First-principles data

rhombohedral Co3PtAl4 in R3, no. 146 / DFT (PBEsol) / mean atomic volume: 12.5 Å3/atom
(001)-oriented orthorhombic Ag4Cu surface in Cmcm, no. 63, 4.0 Å thick film / DFT (PBEsol) / surface energy σ: 1.18 J/m2
delta′-Ti2N in I41/amd, no. 141 / optB88-vdW / density of states within about 0.4 eV of the Fermi energy: 0.513 states/eV per atom
(11-20)-oriented hexagonal FrLuS2 surface in P63/mmc, no. 194, 6.0 Å thick film / DFT (r2SCAN) / electron affinity χ: 1.69 eV